Simulation summary

[r²SCAN+rVV10] CoPtSe4 (P2/m), sheet, 2 layers: density of states within about 0.2 eV of the Fermi energy = 0.559 states/eV per atom
[HISS] GaIn2Mg3Ca3, (10-10) slab, ≈14-Å-thick layer with the outermost Ca substituted by Sr, indices in the ordered crystal's lattice basis: theoretical band gap = 0.00 eV
[HISS] β-Mn-type Al2Mo3C, vanadium atom occupying a molybdenum lattice site, site fraction 1/12 (remark: doubtful: the cells may differ in a second way, such as a distortion that only some of them made, so their differences needn't come from the stated change): density of states within about 0.4 eV of the Fermi energy = 0.398 states/eV per atom
[GGA-PBEsol] AlPdCoSc (F-43m): B0 = 141 GPa
[r²SCAN] HfTl2Br2I4 (C2/m): mean atomic volume = 38.4 A^3/atom
[GGA-PBEsol] ordered Hf0.25Zr0.5Ti0.25O2 (Imm2): ω_max(Γ) of the simulation cell = 787.1 1/cm, energy relative to the composition-weighted average of Hf3TiO8 and Zr3TiO8 in their Immm forms = -0.423 meV per atom
[GGA-PBEsol] FeSi2 (Cmce), Ni substituting for Si (site 2 of 2), 1 in 16 (remark: doubtful: the moment doesn't fit the electron count, so bands are partly filled on this k-mesh): total spin moment ms of the cell = 1.574 Bohr magnetons, maximum site-projected spin moment = 0.540 Bohr magnetons
[rVV10] SnTa3 (P4/mmm), neutral tin-on-tantalum antisite (Sn_Ta) (site 2 of 2), 32 atoms/cell: density of states within about 0.4 eV of the Fermi energy = 0.647 states/eV per atom
[r²SCAN] ordered W0.25Mo0.75P1.5As0.5 (Cm), germanium atom occupying a phosphorus lattice site (Ge_P) (site 2 of 6), site fraction 1/18: density of states within about 0.4 eV of the Fermi energy = 0.208 states/eV per atom
[GGA-PBEsol] RuP3 (P-1), (0 0 1) slab, 3.6 Å thin film: E_vac − EF = 5.11 eV
[r²SCAN] In3P2Sb (P3m1), neutral P-on-Sb antisite (site 1 of 2), 48-atom cell: theoretical occupied-unoccupied gap = 0.000 eV
[BLYP] Cd2ZnPbSSe3 (Pm): ΔHf = -0.69 eV atom⁻¹
[PET-OMAD-S+D3(BJ) (machine-learned potential)] Zn6S5Se (C222), neutral Zn interstitial, 24-atom cell, from the pure elements: formation enthalpy = 3.47 eV
[MS0] Cu5Co2 (Immm), (1 0 0) slab, 6.1 Å thin film: theoretical band gap = 0.00 eV
[SevenNet-0 (machine-learned potential)] AlRb3F6 (I4/m), neutral copper interstitial defect (Cu_i), 30-atom supercell, referenced to the pure elements: formation enthalpy = 3.01 eV
[MACE-MPA-0 (machine-learned potential)] ordered In0.25Al0.75P0.5Sb0.5 (Cmm2): Hill shear modulus = 29.72 GPa, polycrystalline Young's modulus (Hill) = 77.39 GPa, Poisson's ratio νH in the Hill approximation = 0.302, empirical-model Hv = 4.488 GPa
[TM] NbRh (P4/mmm), (101) surface, 4.6 Å film (remark: doubtful: the cells may differ in a second way, such as a distortion that only some of them made, so their differences needn't come from the stated change): density of states within about 0.2 eV of the Fermi energy = 1.300 states/eV per atom
[optB88-vdW] Co3Ni (Pmmn) (remark: doubtful: it includes the strain energy of another functional's geometry): ΔHf = -0.02 eV atom⁻¹
[r²SCAN+rVV10] C15 Ni2Zr (remark: doubtful: it includes the strain energy of another functional's geometry): ΔHf = -0.40 eV atom⁻¹
[MS-B86bl] ScLa3Mg4 (P4/mmm), neutral magnesium monovacancy (V_Mg) (9-fold site), 32 atoms/cell: density of states within about 0.4 eV of the Fermi energy = 1.099 states/eV per atom
[HISS+SOC] Ga5N2P2Sb (R3m), (11-20) slab, 3.6 Å thin film (remark: doubtful: this k-mesh is coarse for a metal): CBM depth below vacuum = 3.22 eV
[GGA-PBEsol] BiSc6Se3 (P21/m), (0 1 0) slab, 7.7 Å thin film: density of states within about 0.2 eV of the Fermi energy = 1.166 states/eV per atom
[r²SCAN+SOC] AlGaPdLa (R3m), (11-20) slab, 6.4 Å thin film: E_vac − EF = 3.84 eV
[MS0] Ba3ZrRu2O9 (P63/mmc), Ag substituting for Ru, 1 in 4: density of states within about 0.4 eV of the Fermi energy = 0.448 states/eV per atom